Calculated properties

## gas-phase abstraction Ir(EtCp)(chd) + OH → Ir(cyclo[CH2CHCHCHCHCH])(EtCp) + H2O, chd: 1,3-cyclohexadiene
r2SCAN-D4//ωB97X-D3(BJ) results
remark: the same calculation in ωB97M-V missed its lab check on transition metals' reaction enthalpies
H(products) − H(reactants) at 298 K: -125.3 kJ mol⁻¹

## non-crystalline In–Ga–Zn oxide with [In]:[Ga]:[Zn] = 4:2:3, O atom (bonded to 2 In and 1 Zn; 2.83 Å from the defect) at an O vacancy holding one H (charge -1; as H on metal; the missing O was bonded to 2 In and 2 Zn; nearest metals Zn at 1.8 Å, Zn at 1.9 Å, In at 2.1 Å, In at 2.5 Å and Zn at 3.6 Å)
r2SCAN results
remark: such values missed their lab check; a learned potential made the glass; it may ionize in a larger cell; metals trap two of the electrons, and in HSE06 such forms are almost never as stable as charge +1
¹⁷O quadrupolar coupling constant C_Q: -5.11 MHz
EFG tensor asymmetry: 0.83

## vitreous LaAlO$_{3}$, reaction La-O + H2O → La-OH + H-O of one molecule with one La-O bond, at one 2.5 Å bond picked for a low transition state, with the attacked La bonded to 6 O, and the leaving O to 1 Al and 3 La at angles of 91°, 111° and 141° to the bond, with the molecule beside it, before it reacts
r2SCAN+rVV10 results
remark: a learned potential made the glass; other bonds change too
net atomic charge on the attacked La (Bader): 2.17 e
Bader charge on the leaving O atom: -1.52 e
AIM charge on the oxygen atom from the reactant molecule: -1.37 e
q$_{Bader}$(transferred H): 0.65 e

## the gas-phase reaction ScCl2(NEtMe) → ScCl2 + NEtMe
a collision-limit estimate on PBE0-D3(BJ) results
remark: not checked against measurements
upper-limit estimate of log10(k$_{∞}$ / s⁻¹) at T = 200 °C: -20.6
upper-limit estimate of log10(k$_{∞}$ / s⁻¹) at T = 300 °C: -13.6
upper-limit estimate of log10(k$_{∞}$ / s⁻¹) at T = 400 °C: -8.8

## interstitial silicon just below the Al/Sc-terminated (111) surface of Al$_{3}$Sc, energetically most favourable site 2.15–4.3 Å into the slab, at 1.1 Si atoms per square nanometre
RPBE on rescaled rev-vdW-DF2 geometries results
remark: the same calculation in rev-vdW-DF2 missed its lab check on pure metals; a host atom moved far off its site; metastable, as a structure with a displaced host atom lies over 1 eV lower
absorption energy (Si taken from solid Si, negative if exothermic): 1.83 eV
ΔE relative to on-surface Si: 2.18 eV

## surface reaction Al(C$_{2}$H$_{5}$)$_{2}$* + Ti(CH$_{3}$)Cl$_{3}$* → Al(C$_{2}$H$_{5}$)$_{2}$Cl* + Ti(CH$_{3}$)Cl$_{2}$* on the Al-terminated γ-TiAl(110) surface
harmonic transition-state theory on optB88-vdW//rev-vdW-DF2 results
remark: the same calculation in rev-vdW-DF2 missed its lab check on barriers; a reactant or product has no intact minimum
log10 of the backward rate constant in site⁻¹ s⁻¹ at 300 °C and unit coverages: 9.5

## the aqueous cleavage of the Si-N bond of Si(OH)2-NH in the ring Si(OH)2NH(SiH2NH)3 (a cluster model of silicon nitride) by water (helped by H3PO4), 3 further explicit waters, etchant at 1 mol/L, associative path
r2SCAN-D4/SMD//B3LYP-D4 results
remark: this method missed its lab check; the change with temperature is unreliable; ωB97M-V's Si-N barriers are far below those from measured etch rates
log₁₀(k$_{TST}$/s⁻¹) per bond (80 °C, [etchant] = 1 M): 4.2
log₁₀(k$_{TST}$/s⁻¹) per bond (160 °C, [etchant] = 1 M): 3.7

## non-crystalline In–Ga–Zn oxide with [In]:[Ga]:[Zn] = 2:1:2, Zn atom (bonded to 5 O; 3.64 Å from the defect) at interstitial H (charge -1; as H on metal; nearest metals Ga at 1.7 Å, Ga at 1.8 Å, In at 2.7 Å, Zn at 3.0 Å and Ga at 3.3 Å)
r2SCAN results
remark: such values missed their lab check; a learned potential made the glass; usually not the lowest form at this charge
⁶⁷Zn quadrupolar coupling constant C_Q: -15.5 MHz
EFG tensor asymmetry: 0.27

## C (Fd-3m), K on C's site, charge +1, 2 unpaired electrons, no free-carrier scattering
HSE06 (partly with r2SCAN force constants) + T-matrix and Boltzmann transport results
remark: the same calculation in r2SCAN missed its lab check on dopants that give free carriers; leaves out scattering by the defect's spin or reorientation; rough, as it's largely extrapolated to long waves; from a small supercell, whose images affect the defect strongly; rough, as it relaxed to another structure than r2SCAN's; that move may be an artifact of one k-point
300 K lattice thermal conductivity at a defect density of 1E21 cm-3: 170 W/(m K)

## non-crystalline In–Ga–Zn oxide with [In]:[Ga]:[Zn] = 10:1:1, O atom (bonded to 4 In; 3.29 Å from the defect) at an O vacancy holding two H (charge +2; as one H on metal and a hydroxyl; the missing O was bonded to 3 In; nearest metals In at 1.8 Å, In at 2.3 Å, In at 2.3 Å, In at 3.2 Å and In at 3.6 Å)
LAK on r2SCAN geometries results
remark: such values missed their lab check; a learned potential made the glass
¹⁷O quadrupolar coupling constant C_Q: 2.45 MHz

## gas-phase reaction As(NMe2)2 → As(NMe2) + NMe2
ωB97M-V//PBE0-D3(BJ) results
remark: not checked against measurements; spin-contaminated; a ground state's spin is unsure
bond dissociation enthalpy, ΔH_298: 229.9 kJ mol⁻¹
reaction Gibbs free energy at 298 K and 1 bar: 180 kJ mol⁻¹
reaction Gibbs free energy at 500 K and 1 bar: 145 kJ mol⁻¹
reaction Gibbs free energy at 700 K and 1 bar: 110 kJ mol⁻¹

## reaction RhF(a) → Rh(a) + F(a) on RhAl(110) with a mixed Al/Rh termination
optB88-vdW//rev-vdW-DF2 results
remark: this method puts whole depositions too far uphill
ΔE$_{rxn}$ (species adsorbed separately): -0.63 eV

## wurtzite Al$_{0.75}$Sc$_{0.25}$N in which Zn replaces 8.33% of the cations and O replaces 8.33% of the anions, zero stress, one Al$_{32}$Sc$_{12}$Zn$_{4}$N$_{44}$O$_{4}$ special quasirandom structure (SQS)
PBEsol results
clamped static relative permittivity perpendicular to the c axis: 9.79
ε$_{33}$^S (static): 13.47

## intermediate in the aqueous cleavage of the In-Sb bond of InCl2(H2O)-SbH2 (a cluster model of InSb) by water, 3 further explicit waters, in pure water, hydrolysis; at this point: with the bond whole and no new group other than water on the metal
ωB97M-V/SMD//B3LYP-D4 results
Wiberg index of the scissile In–Sb bond to the leaving group: 0.48
q$_{IAO}$(central In): 1.18 e
IAO-derived partial atomic charge on the Sb being displaced: 0.53 e

## OH⁺ + HfCl$_{3}$ + 2e⁻ fragmentation channel of gas-phase HfCl$_{3}$(OH) under electron impact
B2GP-PLYP-D3(BJ)//ωB97X-D3(BJ) results
remark: not checked against measurements
thermochemical reaction threshold ΔE(0 K): 18.74 eV

## methylated a-SiO$_{2}$ (SiOCH model) with 2.8 Si-CH$_{3}$ and 1.4 OH per nm², reaction PhPO3H2 → C6H6O3P* + H* (by O-H scission, opening one of the surface's Si-O bonds; PhPO3H2 = phenylphosphonic acid), 1.45 nm² periodic slab model
HSE06-D3(BJ)//r2SCAN+rVV10 results
remark: r2SCAN+rVV10 missed its lab check on barriers; a lower path may exist; one patch of a glass that a learned potential made; the slab may have a lower form
ΔE‡ (from the adsorbed state): 1.82 eV
energy of the transition state with respect to the separated reactants: 0.28 eV